First-principles data

Crystal & Space group & System & Theory & Remark & Result & lab value \\
\hline
BN & F-43m & +3.6% uniaxial strain along [111] & r2SCAN & - & energy difference ΔE with respect to the unstrained lattice 21.54 meV/atom; stress along the uniaxial loading direction (positive for tension) 31.67 GPa & - \\
Ta-Pt-Cu compound Ta$_2$PtCu$_3$ & R$\bar{3}$m, #166 & - & HSE06 & - & calculated band gap 0.00 eV & - \\
ordered Sn$_{0.25}$Si$_{0.25}$Ge$_{0.5}$ & Pmc2$_1$, #26 & - & r2SCAN & - & min. optical phonon freq. at Γ (imag. as negative) 46.87 1/cm & - \\
gamma′-trinickel aluminide & Pm$\bar{3}$m, #221 & +2% uniaxial strain along [001], other dimensions held & PBEsol & - & net spin moment 0.18 μ_B/atom & unstrained Ni3Al (L12, Pm-3m): saturation moment per atom = 0.0575 μB \\
LuAlSi2 & P-3m1 & - & SevenNet-l3i5 (machine-learned potential) & - & min. optical phonon freq. at Γ (imag. as negative) 60.77 1/cm & - \\
Ti-Mo-Ni compound TiMoNi & I4mm, #107 & - & PBEsol & - & second-order elastic constant C$_{13}$ 154.4 GPa; second-order elastic constant C$_{33}$ 329.1 GPa; second-order elastic constant C$_{44}$ 79.49 GPa; ħω_p (directional average) 4.186 eV; unscreened plasma energy in the basal plane 4.259 eV; ħω_p,c 4.036 eV & - \\
Cu3Au-type Cu$_3$Pt & - & +2% uniaxial strain along [110] & r2SCAN & - & volume per atom 12.6 Å^3/atom & - \\
strontium lead telluride (Sr$_4$PbTe$_5$) & I4/mmm, #139 & - & r2SCAN+SOC & - & volume per atom 37.2 Å^3/atom & - \\
Cd$_7$S$_4$Te$_2$Se & Imm2, #44 & - & Stillinger-Weber (force field) & - & volume per atom 27.6 Å^3/atom & - \\
Sr$_6$SSe$_3$Te$_2$ & C2/m, #12 & - & r2SCAN & - & calculated direct gap E$_g$,dir 2.424 eV & - \\
TiNb2RuN2 & Imm2 & - & PBEsol & - & volume per atom 12.2 Å^3/atom & - \\
EuAgSeF & P4/nmm & +3% uniaxial strain along [110], other dimensions held & HSE06 & - & min. optical phonon freq. at Γ (imag. as negative) 40.35 1/cm & - \\
Ga2Al3As3Sb2 & Imm2 & +3% biaxial strain in the (001) plane & PBEsol & - & energy difference ΔE with respect to the unstrained lattice 12.60 meV/atom; average in-plane stress (tensile positive) 2.582 GPa & - \\
manganese ruthenium silicide (Mn$_2$RuSi) & F$\bar{4}$3m, #216 & - & PBEsol & doubtful & DOS near E$_F$ (about ±0.2 eV) 0.311 states/eV per atom; mean magnitude of the group velocity on the Fermi surface 2.387 10⁵ m/s; spin polarisation near the Fermi level 79.04 %; largest single-site spin moment (m$_{max}$) 2.513 Bohr magnetons & - \\
ZnSnP$_2$ (zinc tin phosphide) & P$\bar{4}$m2, #115 & +1% biaxial strain in the (001) plane & r2SCAN & - & volume per atom 22.8 Å^3/atom & - \\
Ir$_2$SbAsTe$_2$ & Pm, #6 & - & HSE06 & doubtful & calculated band gap 0.34 eV & - \\